r²SCAN gives the CrIr₃ (110) surface in Pm3̄m a surface energy σ of 3.04 J m⁻².